{"formula": "orthorhombic Yb2Ga", "sg": "Pnma", "xc": "DFT (r2SCAN)", "interband ε2 averaged over 800–2500 nm": 30}